(001) FeNiSb4 surface (P21/c, monoclinic) by r²SCAN -> electron work function 4.74 eV
AgAl24Ti7 (P4/mmm, tetragonal), compare: mixture by RPBE -> V0 (RPBE) 16.40 Å³/atom, ΔEf (RPBE) -0.329 eV per atom
davemaoite (CaO3Si) (Pm-3m, cubic), neutral Va_{Si} defect by r²SCAN -> vacancy-induced change in total magnetic moment 2.38 Bohr magnetons
(201) La2MgSi2 surface (P4/mbm, tetragonal) by r²SCAN -> surface energy per unit area 1.05 J/m²
N2Y3 (R-3m, rhombohedral) by r2SCAN+rVV10 -> elongation of the Wulff polyhedron 1, equilibrium morphology flatness 1.18, area-weighted mean surface energy from the Wulff construction 1.24 J/m², energy of formation of a 5 nm nanocrystal -1.400 eV per atom
(110) zinc-blende BiGa surface (F-43m, cubic) by RPBE -> electron work function 4.08 eV
In3Te4 (R-3m, rhombohedral) by r2SCAN+rVV10 -> smallest principal plasma frequency 1.62 eV, intraband plasma frequency maximised over crystal directions 3.76 eV, unscreened plasma frequency along a 3.76 eV, ωp (E ∥ b) 3.76 eV, plasma energy along the c direction 1.62 eV, Fermi velocity (RMS average) 8.26 10⁵ m/s
AlSbTe (Pnma, orthorhombic) by HSE06 -> calculated minimum direct energy gap 1.48 eV
AlGa2InO6 (Cm, monoclinic) by the study of doping limits (r2SCAN, against HSE06's band edges) -> p-type Fermi-level pinning energy above the valence-band maximum 0.99 eV, n-type Fermi-level limit below EC -0.67 eV
CrMg7O48Ta16 (Fmmm, orthorhombic) by PBEsol -> atomic volume 11.4 Å³/atom
Tc2Co3Ga (Cmmm) by r²SCAN -> E_form 0.01 eV per atom
K2NiF4-type Ba2RuO4 (I4/mmm) by r²SCAN (remark: the magnetic order is undecided) -> maximum on-site magnetic moment 1.14 Bohr magnetons, Js 0.22 T, abs(P(EF)) 92 %, FM stabilisation energy against the most favourable competing order 2 meV per magnetic atom
(100) AgBiS2 surface (Pnma, orthorhombic) by r2SCAN+rVV10 -> surface energy per unit area 0.46 J/m²
pseudowollastonite-type NO2SiY (C2/c, monoclinic) by r²SCAN -> magnetic moment per atom 0.00 μ_B/atom
Hf4Al3 (P6/mmm) by r²SCAN -> bulk elastic modulus 122 GPa
(110) Ga2SiTe surface (I-42d, tetragonal) by r2SCAN+rVV10 -> IP 4.97 eV